Computed values

1. rhombohedral Ni1 Pd3 Sb8 (R-3): OFR2 density of states within about 0.4 eV of the Fermi energy 0.380 states/eV per atom
2. tetragonal Ba1 Co1 La1 Mg2 (P4/mmm), v_Mg (q = 0) defect, periodic cell with 30 atoms: OFR2 density of states within about 0.4 eV of the Fermi energy 0.784 states/eV per atom
3. tetragonal Ru1 Sc2 Zn4 (P4/nmm): r2SCAN+SOC density of states within about 0.4 eV of the Fermi energy 0.247 states/eV per atom
4. cubic Nb1 Ni4 Rh1 (F-43m), v_Nb (q = 0) defect, periodic cell with 24 atoms: r²SCAN density of states within about 0.4 eV of the Fermi energy 1.139 states/eV per atom, degree of spin polarisation around EF -46.16 %, maximum site-projected spin moment 0.545 μ_B
5. Sr2Pd4SnGe3 (P-4m2): HSE06 density of states within about 0.4 eV of the Fermi energy 0.396 states/eV per atom
6. monoclinic Au9 Ca3 Sn2 (C2/m): r2SCAN-L density of states within about 0.4 eV of the Fermi energy 0.368 states/eV per atom
7. orthorhombic Al1 Au1 (Pnma): PBEsol density of states within about 0.4 eV of the Fermi energy 0.248 states/eV per atom
8. YAg6Al4 (P-6m2), neutral H interstitial, 33-atom cell: PBEsol density of states within about 0.4 eV of the Fermi energy 0.296 states/eV per atom
9. tetragonal Ir9 Nb2 Ru1 (P4/mmm), v_Nb (q = 0) defect, periodic cell with 48 atoms: SG4 density of states within about 0.4 eV of the Fermi energy 0.741 states/eV per atom
10. rhombohedral Ag5 Pt3 (R-3m), v_Ag (q = 0) defect (site 3 of 3), periodic cell with 32 atoms: HISS density of states within about 0.4 eV of the Fermi energy 0.281 states/eV per atom
11. cubic Cr1 Fe4 Rh1 (F-43m), Rh_Cr (q = 0) defect, periodic cell with 24 atoms: HLE17 density of states within about 0.4 eV of the Fermi energy 0.717 states/eV per atom, degree of spin polarisation around EF -35.14 %, net spin magnetic moment per cell 60.11 μ_B, maximum site-projected spin moment 3.766 μ_B
12. cubic ordered BaMg0.25Cd0.75 (Im-3m): PBEsol density of states within about 0.4 eV of the Fermi energy 0.841 states/eV per atom, arithmetic mean of the Voigt and Reuss shear moduli 12.98 GPa, isotropic Young's modulus in the Voigt–Reuss–Hill (VRH) scheme 32.60 GPa, maximum phonon frequency at Γ (simulation cell) 154.7 cm⁻¹, ΔH_mix relative to BaMg (Pmma) and BaCd (Pmma) 4.724 meV per atom, Hill-averaged Poisson ratio 0.256